Relaxed structures from a DFT study of an O vacancy near the interface of Al2O3 on 4H-SiC(0001)

They can include metastable forms and reference structures, such as a clean host or a free molecule. Learned potentials proposed many of the starting structures, and made any amorphous part.

A reaction's end (Al50C75H5O80Si75, charge +1), relaxed in r2SCAN:
285
Lattice="11.0974 0 0 -0.4268 11.0892 0 0.2194 0.2714 24.2736" pbc="T T T"
C 8.189 0.79 0.114
C 10.332 3.074 0.226
C 7.322 3.737 0.218
C 4.29 4.432 0.172
C 6.497 6.65 0.229
C 0.448 8.2 0.195
C 5.597 9.622 0.173
C 0.072 0.083 0.286
C 5.183 1.511 0.305
C 3.44 7.504 0.273
C 8.685 8.908 0.264
C 2.599 10.473 0.275
C 2.223 2.33 0.367
C 1.299 5.232 0.377
C 9.468 5.971 0.426
Si 6.493 0.26 0.799
Si 8.614 2.513 0.798
Si 5.614 3.263 0.844
Si 4.749 6.181 0.768
Si 6.901 8.394 0.797
Si 0.467 1.833 0.88
Si 7.739 5.441 0.91
Si 1.712 7.01 0.867
Si 3.933 9.2 0.896
Si 0.883 9.889 0.878
Si 9.012 10.676 0.854
Si 3.5 1.066 0.976
Si 2.644 4.049 0.998
Si 9.924 7.692 0.986
Si 10.713 4.734 1.061
C 6.474 0.288 2.721
C 8.603 2.512 2.729
C 4.741 6.215 2.707
C 6.911 8.429 2.716
C 3.477 1.05 2.821
C 0.496 1.795 2.776
C 5.606 3.26 2.751
C 2.622 4.016 2.845
C 7.737 5.461 2.794
C 1.755 6.959 2.774
C 9.886 7.696 2.841
C 3.896 9.194 2.771
C 0.92 9.915 2.771
C 9.028 10.66 2.753
C 10.721 4.732 2.889
Si 1.76 0.549 3.415
Si 9.872 1.294 3.396
Si 6.895 2.018 3.369
Si 3.916 2.78 3.436
Si 8.999 4.224 3.44
Si 6.022 4.985 3.394
Si 3.051 5.75 3.417
Si 8.164 7.193 3.413
Si 5.19 7.936 3.361
Si 2.192 8.682 3.41
Si 10.303 9.431 3.417
Si 7.32 10.153 3.378
Si 4.348 10.901 3.409
Si 0.914 3.502 3.463
Si 0.064 6.47 3.465
C 1.76 0.545 5.305
C 9.868 1.291 5.299
C 6.882 2.018 5.282
C 3.903 2.767 5.32
C 0.913 3.499 5.34
C 9.006 4.233 5.328
C 6.022 4.984 5.296
C 3.047 5.732 5.312
C 0.059 6.461 5.342
C 8.158 7.197 5.309
C 5.179 7.934 5.274
C 2.191 8.675 5.305
C 10.298 9.426 5.305
C 7.31 10.149 5.282
C 4.328 10.894 5.298
Si 6.46 0.291 5.917
Si 3.471 1.036 5.925
Si 0.478 1.772 5.937
Si 8.578 2.511 5.938
Si 5.613 3.258 5.93
Si 2.623 4.002 5.944
Si 7.728 5.472 5.939
Si 4.753 6.216 5.934
Si 1.766 6.953 5.95
Si 9.867 7.697 5.936
Si 6.878 8.428 5.927
Si 3.902 9.165 5.922
Si 0.909 9.906 5.928
Si 9.012 10.652 5.921
Si 10.72 4.731 5.953
C 6.447 0.285 7.806
C 3.466 1.034 7.809
C 0.476 1.768 7.821
C 8.568 2.51 7.834
C 5.611 3.259 7.823
C 2.617 3.995 7.832
C 10.715 4.727 7.838
C 7.732 5.473 7.83
C 4.751 6.21 7.83
C 1.761 6.94 7.837
C 9.863 7.694 7.817
C 6.87 8.425 7.823
C 3.894 9.162 7.819
C 0.906 9.893 7.812
C 9.006 10.648 7.808
Si 8.141 0.777 8.445
Si 5.179 1.529 8.432
Si 2.187 2.267 8.439
Si 10.281 2.995 8.449
Si 8.577 8.922 8.448
Si 2.609 10.396 8.437
Si 10.722 11.123 8.432
Si 7.304 3.764 8.488
Si 4.328 4.482 8.462
Si 1.325 5.213 8.469
Si 9.436 5.975 8.463
Si 6.458 6.697 8.477
Si 3.467 7.438 8.461
Si 0.473 8.168 8.454
Si 5.596 9.655 8.47
C 8.119 0.766 10.345
C 5.173 1.531 10.309
C 2.186 2.266 10.345
C 10.264 2.98 10.338
C 9.446 5.988 10.342
C 8.57 8.927 10.33
C 2.601 10.4 10.334
C 10.723 11.107 10.318
C 7.303 3.776 10.431
C 4.32 4.47 10.368
C 1.315 5.191 10.38
C 6.46 6.689 10.375
C 3.454 7.43 10.362
C 0.479 8.153 10.353
C 5.581 9.65 10.392
Si 3.47 1.038 10.907
Si 0.468 1.751 10.899
Si 8.552 2.482 10.914
Si 0.904 9.877 10.94
Si 8.999 10.643 10.917
Si 6.41 0.289 10.995
Si 5.59 3.236 10.996
Si 2.61 3.983 10.955
Si 10.678 4.718 10.978
Si 4.753 6.204 10.969
Si 1.748 6.906 10.963
Si 9.855 7.712 10.967
Si 6.871 8.414 11.014
Si 3.867 9.155 10.96
Si 7.779 5.526 11.074
H 0.486 1.708 12.38
H 4.701 6.177 12.466
O 3.569 1.087 12.577
O 8.445 2.368 12.587
O 2.714 3.971 12.635
O 10.541 4.66 12.569
O 1.839 6.859 12.633
O 9.76 7.897 12.624
O 6.917 8.295 12.616
O 3.725 9.266 12.614
O 0.892 9.706 12.598
O 9.1 10.737 12.557
O 6.227 0.392 12.66
O 5.528 3.083 12.671
O 8.012 5.688 12.72
Al 4.206 10.898 13.479
Al 3.804 2.713 13.637
Al 8.136 7.475 13.57
Al 2.037 8.481 13.637
Al 9.595 1.074 13.728
Al 6.871 2.187 13.701
Al 9.285 4.125 13.689
Al 10.217 9.453 13.676
Al 2.576 5.414 13.885
O 10.303 2.665 14.2
O 10.546 11.175 14.401
O 5.003 1.564 14.609
O 7.647 3.723 14.584
O 8.754 8.942 14.615
O 2.751 10.214 14.584
O 8.061 1.068 14.728
O 2.129 1.809 14.671
O 3.872 4.279 14.732
O 2.93 7.072 14.713
O 0.508 8.72 14.744
Al 1.178 11.142 14.763
O 1.235 4.618 14.92
H 5.129 9.971 14.898
Al 0.751 2.867 14.98
O 9.659 5.214 15.178
O 7.614 6.886 15.249
Al 7.745 5.16 15.648
Al 0.116 5.557 15.918
Al 3.911 9.521 15.958
Al 8.192 8.49 16.214
Al 4.828 1.428 16.343
Al 7.913 0.903 16.441
Al 4.348 4.411 16.408
Al 2.866 7.143 16.471
O 0.75 10.697 16.524
O 0.092 2.366 16.625
O 0.999 6.896 16.635
Al 0.435 8.645 16.569
O 6.113 4.579 16.675
O 4.578 7.938 16.823
O 2.385 8.873 16.78
O 6.43 1.757 16.917
O 7.501 10.302 17.005
O 3.73 11.02 16.962
O 3.997 2.791 17.135
O 9.757 8.553 17.108
O 3.179 5.521 17.26
O 8.516 4.725 17.404
Al 0.414 0.884 17.513
O 8.666 2.22 17.599
Al 7.063 3.329 17.616
Al 10.069 3.449 17.603
O 0.17 4.778 17.584
O 7.342 7.503 17.714
Al 2.099 10.434 17.759
Al 5.647 7.751 18.217
O 1.997 1.054 18.32
Al 8.587 6.376 18.349
Al 1.751 5.229 18.364
Al 3.286 2.193 18.632
O 0.639 9.039 18.569
O 9.87 11.226 18.559
Al 7.142 10.271 18.758
Al 9.962 9.017 18.941
O 5.584 9.452 18.913
O 2.243 3.582 19.143
O 10.485 2.723 19.237
O 6.333 3.511 19.31
O 9.835 7.162 19.318
O 2.764 9.979 19.292
O 4.669 1.214 19.435
Al 9.26 1.353 19.395
O 7.472 0.83 19.516
O 5.376 6.464 19.537
O 8.274 9.303 19.616
O 1.676 6.454 19.666
Al 4.349 10.482 19.662
O 8.134 5.514 19.805
Al 1.815 8.439 19.818
Al 6.478 5.145 20.012
Al 0.913 2.885 20.122
Al 6.002 2.078 20.388
O 3.39 8.129 20.612
Al 9.466 6.293 20.908
O 1.52 1.4 20.988
O 10.255 9.653 20.959
Al 4.435 6.911 21.106
O 9.679 1.109 21.185
O 0.653 4.217 21.195
Al 1.52 5.831 21.423
Al 8.558 9.189 21.424
O 4.544 10.336 21.421
O 4.441 2.597 21.54
O 1.401 9.153 21.5
Al 10.798 11.307 21.479
O 3.429 5.475 21.593
O -0.051 6.88 21.7
O 8.312 7.402 21.694
O 7.253 2.347 21.759
O 6.451 5.153 21.818
O 5.763 7.894 21.857
O 7.294 10.373 21.935
O 9.26 4.714 22.023
Al 3.055 9.348 22.046
Al 2.998 1.464 22.1
Al 8.305 0.946 22.376
Al 7.682 3.959 22.535
Al 0.025 8.547 22.514
Al 5.785 9.616 22.485
Al 3.96 4.076 22.613
Al 6.921 6.804 22.584
Al 10.846 4.234 22.76
O 2.787 10.983 23.016
O 0.433 0.364 23.132
O 3.536 8.028 23.11
O 9.381 9.163 23.121
O 2.628 2.829 23.16
O 1.232 5.282 23.217
H 5.378 1.774 23.484
H 9.734 6.294 23.612

A reaction's end (Al50C75H5O80Si75, charge +1), relaxed in r2SCAN:
285
Lattice="11.0974 0 0 -0.4268 11.0892 0 0.2194 0.2714 24.2736" pbc="T T T"
C 8.169 0.783 0.122
C 10.316 3.063 0.22
C 7.305 3.731 0.215
C 4.272 4.423 0.175
C 6.476 6.641 0.225
C 0.431 8.192 0.206
C 5.578 9.614 0.177
C 0.05 0.075 0.292
C 5.165 1.501 0.312
C 3.421 7.495 0.271
C 8.671 8.9 0.256
C 2.58 10.461 0.285
C 2.204 2.321 0.376
C 1.283 5.219 0.376
C 9.45 5.963 0.425
Si 6.476 0.251 0.8
Si 8.597 2.506 0.79
Si 5.598 3.254 0.838
Si 4.731 6.172 0.761
Si 6.883 8.385 0.786
Si 0.449 1.825 0.881
Si 7.721 5.433 0.901
Si 1.695 6.998 0.863
Si 3.915 9.19 0.895
Si 0.864 9.882 0.882
Si 8.991 10.668 0.851
Si 3.482 1.057 0.98
Si 2.628 4.039 1
Si 9.906 7.683 0.983
Si 10.695 4.723 1.05
C 6.459 0.28 2.723
C 8.591 2.505 2.726
C 5.593 3.251 2.748
C 4.726 6.207 2.704
C 6.898 8.421 2.71
C 3.463 1.042 2.825
C 0.482 1.787 2.778
C 2.608 4.007 2.848
C 7.723 5.453 2.788
C 1.741 6.949 2.772
C 9.872 7.689 2.838
C 3.88 9.185 2.771
C 0.904 9.908 2.775
C 9.014 10.651 2.753
C 10.708 4.723 2.882
Si 1.746 0.541 3.414
Si 9.86 1.286 3.39
Si 6.883 2.011 3.361
Si 3.904 2.772 3.432
Si 8.986 4.217 3.43
Si 6.008 4.978 3.384
Si 3.037 5.742 3.412
Si 8.151 7.185 3.4
Si 5.176 7.928 3.35
Si 2.175 8.672 3.403
Si 10.289 9.423 3.412
Si 7.307 10.145 3.369
Si 4.334 10.892 3.405
Si 0.901 3.494 3.459
Si 0.05 6.46 3.456
C 1.75 0.538 5.308
C 9.861 1.284 5.295
C 6.873 2.012 5.275
C 3.894 2.76 5.319
C 0.903 3.492 5.338
C 8.998 4.227 5.32
C 6.011 4.977 5.289
C 3.035 5.724 5.309
C 0.047 6.452 5.335
C 8.15 7.189 5.295
C 5.168 7.928 5.265
C 2.176 8.667 5.299
C 10.289 9.419 5.302
C 7.301 10.143 5.275
C 4.316 10.887 5.296
Si 6.45 0.286 5.901
Si 3.461 1.03 5.921
Si 0.47 1.766 5.936
Si 8.572 2.506 5.923
Si 5.605 3.251 5.918
Si 2.613 3.994 5.937
Si 10.71 4.723 5.945
Si 7.719 5.467 5.922
Si 4.743 6.21 5.92
Si 1.754 6.945 5.939
Si 9.858 7.691 5.922
Si 6.871 8.419 5.904
Si 3.886 9.156 5.906
Si 0.898 9.899 5.925
Si 9.005 10.646 5.91
C 6.44 0.277 7.795
C 3.46 1.029 7.813
C 0.473 1.762 7.826
C 8.566 2.506 7.82
C 5.607 3.252 7.817
C 2.612 3.987 7.828
C 10.709 4.72 7.833
C 7.728 5.472 7.812
C 4.743 6.205 7.817
C 1.749 6.932 7.828
C 9.857 7.691 7.803
C 6.868 8.416 7.795
C 3.875 9.152 7.803
C 0.899 9.889 7.814
C 9.002 10.644 7.8
Si 8.14 0.775 8.419
Si 5.173 1.523 8.416
Si 2.184 2.262 8.446
Si 10.276 2.987 8.446
Si 4.322 4.479 8.446
Si 9.432 5.974 8.446
Si 3.454 7.427 8.445
Si 0.465 8.161 8.448
Si 8.572 8.917 8.427
Si 5.583 9.63 8.416
Si 2.6 10.393 8.437
Si 10.717 11.118 8.434
Si 7.308 3.764 8.462
Si 1.323 5.207 8.46
Si 6.452 6.694 8.452
C 8.111 0.766 10.325
C 5.177 1.527 10.319
C 10.257 2.971 10.338
C 9.446 5.993 10.322
C 6.454 6.696 10.35
C 3.439 7.415 10.348
C 0.472 8.148 10.348
C 8.564 8.928 10.309
C 5.56 9.614 10.319
C 2.596 10.404 10.347
C 10.717 11.104 10.325
C 2.192 2.264 10.364
C 7.316 3.79 10.391
C 4.325 4.466 10.351
C 1.32 5.184 10.37
Si 6.401 0.242 10.841
Si 3.473 1.041 10.934
Si 0.465 1.748 10.915
Si 8.539 2.492 10.919
Si 5.624 3.256 10.944
Si 10.679 4.719 10.946
Si 3.846 9.131 10.934
Si 8.992 10.643 10.907
Si 2.618 3.987 10.96
Si 7.778 5.546 11.043
Si 4.752 6.204 10.954
Si 1.734 6.899 10.969
Si 9.847 7.715 10.967
Si 6.867 8.413 10.968
Si 0.892 9.865 10.952
H 0.497 1.703 12.391
H 4.72 6.189 12.447
O 10.576 4.697 12.533
O 9.02 10.749 12.546
O 3.663 1.118 12.616
O 8.391 2.4 12.58
O 5.614 3.152 12.622
O 2.772 4 12.645
O 1.809 6.852 12.637
O 9.725 7.924 12.621
O 6.891 8.418 12.592
O 3.695 9.215 12.594
O 0.876 9.678 12.6
O 5.765 11.134 12.595
O 7.965 5.774 12.671
H 6.361 10.392 12.87
Al 4.041 10.781 13.465
Al 3.988 2.903 13.599
Al 8.087 7.487 13.561
Al 9.4 4.191 13.715
Al 1.967 8.454 13.682
Al 10.157 9.465 13.701
Al 9.526 1.083 13.751
Al 6.929 2.48 13.838
Al 2.549 5.433 13.94
O 10.3 2.661 14.148
O 10.469 11.165 14.388
O 7.886 1.031 14.599
O 5.146 1.933 14.641
O 7.773 3.851 14.611
O 8.675 8.961 14.617
O 2.717 10.192 14.607
O 3.942 4.405 14.742
O 2.865 7.099 14.728
O 2.045 1.732 14.818
O 0.465 8.799 14.79
Al 1.073 11.105 14.887
O 1.259 4.583 14.965
Al 0.702 2.837 15.052
O 9.781 5.324 15.069
O 7.6 6.877 15.236
Al 7.94 5.214 15.765
Al 6.598 11.179 15.808
Al 0.157 5.542 16.005
Al 3.921 9.661 16.085
Al 8.146 8.43 16.236
Al 4.747 1.449 16.284
Al 4.449 4.453 16.437
Al 2.857 7.213 16.493
O 10.974 2.424 16.627
O 0.996 6.938 16.647
Al 0.381 8.657 16.63
O 0.591 10.738 16.619
O 6.248 4.429 16.759
O 4.554 8.005 16.836
O 2.35 8.941 16.826
O 6.407 1.446 16.909
O 7.378 10.055 16.914
O 3.489 11.172 17.006
O 4.052 2.836 17.152
O 9.707 8.491 17.152
O 8.898 5.101 17.327
O 3.257 5.576 17.272
Al 0.246 1.004 17.609
O 0.358 4.74 17.649
Al 6.871 3.002 17.719
O 7.301 7.468 17.72
Al 10.056 3.601 17.758
Al 1.943 10.485 17.84
O 8.549 2.664 18.11
Al 5.639 7.793 18.23
O 1.878 1.141 18.375
Al 1.892 5.206 18.431
Al 8.657 6.514 18.377
Al 3.3 2.162 18.607
O 0.594 9.092 18.597
O 9.671 11.231 18.555
Al 7.126 10.332 18.701
O 5.546 9.503 18.893
Al 9.909 9.117 18.99
O 10.68 2.594 19.199
O 2.394 3.597 19.223
O 2.7 10.032 19.341
Al 9.159 1.474 19.408
O 6.167 3.488 19.367
O 9.839 7.27 19.433
O 4.619 1.208 19.473
O 5.364 6.478 19.531
O 7.381 0.835 19.555
O 8.187 9.309 19.616
O 1.699 6.469 19.692
Al 4.312 10.486 19.686
O 8.143 5.532 19.77
Al 1.793 8.446 19.826
Al 6.483 5.142 19.962
Al 1.03 2.855 20.121
Al 5.929 2.066 20.462
O 3.4 8.164 20.592
Al 9.442 6.303 20.932
O 10.211 9.723 20.937
O 1.529 1.378 21.039
Al 4.421 6.914 21.08
O 9.63 1.191 21.203
O 0.666 4.198 21.178
Al 1.504 5.829 21.436
Al 8.525 9.196 21.411
O 4.519 10.352 21.447
Al 11.164 0.278 21.488
O 1.372 9.1 21.513
O 4.426 2.568 21.602
O 3.42 5.484 21.604
O 11.027 6.855 21.745
O 8.287 7.408 21.718
O 7.21 2.351 21.794
O 6.451 5.159 21.792
O 5.735 7.898 21.862
O 9.25 4.699 22.018
Al 3.03 9.342 22.044
O 7.28 10.376 21.965
Al 2.993 1.444 22.129
Al 8.269 0.957 22.383
Al 7.661 3.967 22.526
Al 0.005 8.531 22.533
Al 5.766 9.616 22.486
Al 3.935 4.073 22.616
Al 6.888 6.798 22.574
Al 10.842 4.2 22.734
O 2.753 10.961 23.036
O 0.393 0.355 23.142
O 3.508 8.026 23.112
O 9.376 9.158 23.114
O 2.602 2.82 23.174
O 1.228 5.249 23.22
H 5.361 1.765 23.491
H 9.721 6.282 23.612

A reaction's end (Al50C75H5O80Si75, charge +1), relaxed in r2SCAN:
285
Lattice="11.0974 0 0 -0.4268 11.0892 0 0.2194 0.2714 24.2736" pbc="T T T"
C 8.172 0.785 0.121
C 10.318 3.067 0.225
C 7.306 3.733 0.216
C 4.274 4.425 0.175
C 6.48 6.643 0.227
C 0.433 8.192 0.209
C 5.582 9.615 0.178
C 0.052 0.078 0.291
C 5.167 1.504 0.311
C 3.426 7.496 0.271
C 8.674 8.901 0.261
C 2.582 10.461 0.283
C 2.205 2.323 0.377
C 1.285 5.223 0.381
C 9.453 5.965 0.427
Si 6.478 0.253 0.802
Si 8.598 2.508 0.795
Si 5.6 3.257 0.842
Si 4.734 6.175 0.766
Si 6.886 8.387 0.792
Si 0.45 1.827 0.884
Si 7.724 5.436 0.906
Si 1.699 7.002 0.867
Si 3.918 9.191 0.896
Si 0.866 9.883 0.882
Si 8.994 10.67 0.854
Si 3.484 1.058 0.979
Si 2.63 4.042 1.003
Si 9.908 7.684 0.989
Si 10.697 4.728 1.057
C 6.461 0.284 2.723
C 8.59 2.51 2.727
C 5.594 3.256 2.749
C 4.729 6.212 2.705
C 6.899 8.425 2.713
C 3.465 1.046 2.823
C 0.482 1.792 2.778
C 2.61 4.013 2.848
C 7.724 5.458 2.791
C 1.743 6.955 2.774
C 9.873 7.693 2.842
C 3.883 9.19 2.771
C 0.906 9.912 2.773
C 9.014 10.655 2.753
C 10.708 4.729 2.886
Si 1.747 0.546 3.413
Si 9.858 1.291 3.392
Si 6.883 2.016 3.364
Si 3.905 2.777 3.432
Si 8.987 4.222 3.435
Si 6.01 4.983 3.388
Si 3.04 5.748 3.414
Si 8.152 7.19 3.409
Si 5.178 7.934 3.356
Si 2.179 8.679 3.407
Si 10.29 9.428 3.415
Si 7.308 10.149 3.375
Si 4.336 10.897 3.407
Si 0.902 3.5 3.459
Si 0.053 6.467 3.461
C 1.75 0.545 5.301
C 9.857 1.29 5.294
C 6.872 2.018 5.277
C 3.894 2.768 5.315
C 0.904 3.5 5.335
C 8.997 4.233 5.323
C 6.012 4.985 5.29
C 3.038 5.734 5.308
C 0.05 6.462 5.337
C 8.15 7.197 5.304
C 5.17 7.935 5.27
C 2.18 8.677 5.301
C 10.288 9.427 5.303
C 7.301 10.149 5.279
C 4.318 10.894 5.295
Si 6.45 0.292 5.91
Si 3.462 1.038 5.917
Si 0.468 1.773 5.928
Si 8.568 2.511 5.929
Si 5.604 3.26 5.919
Si 2.615 4.005 5.932
Si 10.711 4.732 5.944
Si 7.719 5.474 5.929
Si 4.745 6.218 5.927
Si 1.757 6.956 5.942
Si 9.858 7.699 5.929
Si 6.87 8.428 5.919
Si 3.892 9.166 5.915
Si 0.899 9.907 5.922
Si 9.002 10.652 5.916
C 6.438 0.286 7.801
C 3.457 1.041 7.801
C 0.467 1.771 7.809
C 8.56 2.511 7.825
C 5.604 3.263 7.812
C 2.613 4.003 7.818
C 10.711 4.731 7.828
C 7.728 5.478 7.819
C 4.745 6.215 7.824
C 1.754 6.947 7.829
C 9.858 7.7 7.809
C 6.865 8.427 7.814
C 3.885 9.166 7.812
C 0.899 9.899 7.806
C 8.998 10.652 7.805
Si 8.13 0.778 8.439
Si 5.172 1.534 8.418
Si 2.176 2.279 8.421
Si 10.275 2.998 8.432
Si 4.323 4.487 8.449
Si 9.434 5.981 8.449
Si 0.468 8.174 8.448
Si 8.571 8.924 8.442
Si 2.602 10.404 8.426
Si 10.715 11.128 8.425
Si 7.3 3.77 8.466
Si 1.325 5.221 8.454
Si 6.454 6.702 8.467
Si 3.461 7.443 8.453
Si 5.589 9.652 8.457
C 8.101 0.768 10.344
C 5.164 1.542 10.297
C 2.17 2.291 10.321
C 10.26 2.986 10.316
C 9.452 5.998 10.325
C 0.479 8.166 10.348
C 8.567 8.93 10.326
C 2.598 10.419 10.324
C 10.716 11.116 10.312
C 7.304 3.785 10.401
C 4.322 4.477 10.36
C 1.324 5.205 10.361
C 6.462 6.693 10.364
C 3.45 7.437 10.357
C 5.574 9.638 10.373
Si 3.448 1.072 10.87
Si 0.461 1.761 10.89
Si 8.549 2.492 10.881
Si 2.61 3.998 10.946
Si 10.69 4.726 10.941
Si 3.858 9.164 10.943
Si 0.902 9.89 10.938
Si 8.991 10.649 10.906
Si 6.382 0.273 10.981
Si 5.601 3.246 10.96
Si 7.787 5.532 11.049
Si 4.755 6.213 10.961
Si 1.744 6.917 10.96
Si 9.859 7.721 10.965
Si 6.871 8.414 11.013
H 0.496 1.718 12.368
O 3.505 1.179 12.546
O 10.609 4.671 12.528
H 4.712 6.189 12.457
O 9.086 10.737 12.546
O 6.12 0.31 12.623
O 8.447 2.416 12.551
O 2.748 3.994 12.636
O 1.833 6.875 12.63
O 9.774 7.908 12.627
O 6.928 8.284 12.616
O 3.684 9.293 12.604
O 0.915 9.725 12.595
O 5.572 3.108 12.659
O 8.036 5.684 12.689
Al 4.086 11.002 13.39
Al 3.891 2.797 13.591
Al 8.144 7.44 13.57
Al 2.09 8.484 13.618
Al 9.583 1.07 13.729
Al 6.97 2.367 13.688
Al 9.361 4.161 13.651
Al 10.185 9.475 13.673
Al 2.558 5.397 13.919
O 10.307 2.652 14.142
O 10.476 11.155 14.425
O 7.951 1.03 14.588
O 4.922 1.573 14.586
O 7.726 3.77 14.587
O 8.75 8.914 14.633
O 2.921 7.066 14.71
O 2.91 10.21 14.657
O 2.042 1.672 14.814
O 3.926 4.292 14.751
O 0.596 8.918 14.779
Al 1.098 11.006 14.865
Al 0.707 2.796 15.036
O 1.267 4.551 14.956
O 9.755 5.261 15.049
O 7.625 6.844 15.244
H 5.385 10.306 15.391
Al 7.931 5.154 15.721
Al 7.218 0.196 15.894
Al 0.14 5.504 15.963
Al 3.863 9.577 16.139
Al 8.182 8.398 16.234
Al 4.681 1.415 16.308
Al 4.423 4.42 16.436
Al 2.831 7.16 16.467
O 10.992 2.404 16.629
O 0.967 6.926 16.558
Al 0.397 8.657 16.615
O 0.631 10.706 16.631
O 6.214 4.413 16.753
O 4.566 7.99 16.814
O 6.38 1.472 16.852
O 2.343 8.884 16.867
O 7.432 10.064 16.945
O 3.572 11.082 17.064
O 4.027 2.806 17.17
O 9.735 8.491 17.151
O 8.861 5.053 17.314
O 3.233 5.551 17.267
Al 0.269 0.972 17.583
O 0.337 4.743 17.631
Al 6.868 3.01 17.707
Al 10.047 3.578 17.738
O 7.314 7.467 17.719
Al 1.947 10.46 17.88
O 8.542 2.611 18.059
Al 5.646 7.77 18.224
O 1.897 1.121 18.367
Al 1.867 5.185 18.434
Al 8.648 6.469 18.368
Al 3.29 2.161 18.65
O 0.608 9.072 18.615
O 9.7 11.23 18.555
Al 7.14 10.297 18.732
O 5.553 9.48 18.886
Al 9.925 9.077 18.994
O 10.648 2.622 19.214
O 2.367 3.589 19.232
Al 9.165 1.459 19.396
O 6.171 3.473 19.361
O 9.84 7.23 19.413
O 2.701 10.028 19.38
O 7.386 0.812 19.539
O 4.625 1.201 19.477
O 5.367 6.462 19.523
O 8.21 9.284 19.628
O 1.694 6.456 19.688
Al 4.324 10.476 19.684
O 8.14 5.505 19.768
Al 1.799 8.423 19.842
Al 6.479 5.127 19.967
Al 0.998 2.859 20.139
Al 5.923 2.063 20.471
O 3.412 8.147 20.586
Al 9.444 6.285 20.929
O 10.225 9.703 20.944
O 1.522 1.376 21.031
Al 4.431 6.903 21.087
O 9.628 1.173 21.195
O 0.659 4.203 21.191
Al 1.506 5.825 21.444
Al 8.537 9.183 21.425
O 4.535 10.339 21.442
Al 11.161 0.266 21.487
O 1.383 9.072 21.525
O 4.418 2.566 21.596
O 3.42 5.477 21.602
O 11.026 6.848 21.74
O 8.294 7.394 21.715
O 7.211 2.342 21.789
O 6.447 5.151 21.792
O 5.748 7.889 21.855
O 9.247 4.693 22.02
Al 3.041 9.337 22.041
O 7.287 10.366 21.961
Al 2.981 1.443 22.133
Al 8.273 0.948 22.385
Al 7.66 3.959 22.53
Al 0.01 8.52 22.541
Al 5.774 9.606 22.491
Al 3.934 4.071 22.622
Al 6.896 6.79 22.578
Al 10.838 4.211 22.748
O 2.757 10.959 23.027
O 0.397 0.36 23.138
O 3.526 8.024 23.11
O 9.379 9.15 23.119
O 2.599 2.822 23.173
O 1.23 5.256 23.224
H 5.364 1.766 23.491
H 9.722 6.286 23.613
